According to r2SCAN, with independent particles, CaTi$_{2}$O$_{4}$ (Cmcm, orthorhombic) has a film extinction coefficient at 193 nm of 0.90 and a film RI at 193 nm of 2.32.
According to r2SCAN, with independent particles, Mn$_{2}$Ni$_{8}$Ga$_{3}$Al$_{2}$Si (P4mm, tetragonal) has a film extinction coefficient at 193 nm of 2.10, a film RI at 193 nm of 2.15 and a film thickness required to reach an optical density of 3 at 193 nm of 50 nm.
According to r2SCAN with the gap of HSE06, with independent particles, Ba3GaS4Cl (Pnma) has a film extinction coefficient at 193 nm of 1.31 and a film RI at 193 nm of 2.59.
At the r2SCAN, with independent particles level, AlTa4S8 (F-43m) shows a film extinction coefficient at 193 nm of 1.90, a film RI at 193 nm of 2.99 and a film thickness required to reach an optical density of 3 at 193 nm of 53 nm.
At the r2SCAN with the gap of HSE06, with independent particles level, Sc4Ga4Ti7GeNb4Sb4O48 (Cm) shows a film extinction coefficient at 193 nm of 1.19 and a film RI at 193 nm of 2.20.
At the r2SCAN with the gap of HSE06, with independent particles level, CdZn$_{2}$WN$_{4}$ (Pmn2$_{1}$, orthorhombic) shows a film extinction coefficient at 193 nm of 1.35 and a film RI at 193 nm of 2.68.
According to r2SCAN with the gap of HSE06, with independent particles, orthorhombic NaTaO$_{3}$ (Pnma, orthorhombic) has a film extinction coefficient at 193 nm of 1.09 and a film RI at 193 nm of 2.42.
At the r2SCAN with the gap of HSE06, with independent particles level, NaSrCaGeN$_{3}$ (C2/m, monoclinic) shows a film extinction coefficient at 193 nm of 1.22 and a film RI at 193 nm of 2.14.
According to r2SCAN with the gap of HSE06, with independent particles, Ba$_{2}$AgReN$_{4}$ (P2$_{1}$/m, monoclinic) has a film extinction coefficient at 193 nm of 1.38 and a film RI at 193 nm of 2.24.
According to r2SCAN, with independent particles, HfTaC2 (R-3m) has a film extinction coefficient at 193 nm of 2.05, a film RI at 193 nm of 2.24 and a film thickness required to reach an optical density of 3 at 193 nm of 51 nm.
According to r2SCAN with the gap of HSE06, with independent particles, LiBa$_{4}$Ge$_{2}$ON$_{5}$ (P$\bar{1}$, triclinic) has a film extinction coefficient at 193 nm of 1.14 and a film RI at 193 nm of 2.21.
According to r2SCAN with the gap of HSE06, with independent particles, Al4Ti3SnTa2Nb2O24 (Pm) has a film extinction coefficient at 193 nm of 1.14 and a film RI at 193 nm of 2.30.
At the r2SCAN, with independent particles level, PrHg$_{6}$ (P4/mmm, tetragonal) shows a film extinction coefficient at 193 nm of 1.38, a film RI at 193 nm of 0.81 and a film thickness required to reach an optical density of 3 at 193 nm of 83 nm.
At the r2SCAN+U with the gap of HSE06, with independent particles level, CuMoO$_{4}$-III (P$\bar{1}$, triclinic) shows a film extinction coefficient at 193 nm of 1.55 and a film RI at 193 nm of 1.97.
According to r2SCAN+rVV10 with the gap of HSE06, with independent particles, Bi$_{2}$MgO$_{4}$ (P4$_{2}$/mbc, tetragonal) has a film extinction coefficient at 193 nm of 1.35 and a film RI at 193 nm of 2.21.
According to r2SCAN with the gap of HSE06, with independent particles, Ga2Al3SeI8Br (P1) has a film extinction coefficient at 193 nm of 1.15 and a film RI at 193 nm of 2.15.
At the r2SCAN+rVV10 with the gap of HSE06, with independent particles level, ordered In$_{0.8}$Ga$_{0.2}$N (P4$_{2}$/mnm, tetragonal) shows a film extinction coefficient at 193 nm of 1.15 and a film RI at 193 nm of 2.21.
According to r2SCAN, with independent particles, Fe$_{5}$Ni$_{3}$ (Cmmm, orthorhombic) has a film extinction coefficient at 193 nm of 1.58 and a film RI at 193 nm of 1.02.
According to r2SCAN with the gap of HSE06, with independent particles, MgHfN2 (R-3m) has a film extinction coefficient at 193 nm of 0.81 and a film RI at 193 nm of 2.19.
At the r2SCAN+rVV10, with independent particles level, Ta$_{5}$AlSb$_{2}$ (I4/mcm, tetragonal) shows a film extinction coefficient at 193 nm of 2.04, a film RI at 193 nm of 2.20 and a film thickness required to reach an optical density of 3 at 193 nm of 51 nm.
According to r2SCAN, with independent particles, La$_{6}$BiSe$_{7}$ (R3, rhombohedral) has a film extinction coefficient at 193 nm of 2.18, a film RI at 193 nm of 1.69 and a film thickness required to reach an optical density of 3 at 193 nm of 49 nm.
According to r2SCAN with the gap of HSE06, with independent particles, AuI (P4$_{2}$/ncm, tetragonal) has a film extinction coefficient at 193 nm of 1.55 and a film RI at 193 nm of 1.63.
According to r2SCAN with the gap of HSE06, with independent particles, Mn$_{3}$InO$_{6}$ (Ia$\bar{3}$, cubic) has a film extinction coefficient at 193 nm of 1.12 and a film RI at 193 nm of 2.40.
According to r2SCAN+rVV10 with the gap of HSE06, with independent particles, SbOF (P2$_{1}$/c, monoclinic) has a film extinction coefficient at 193 nm of 0.75 and a film RI at 193 nm of 2.30.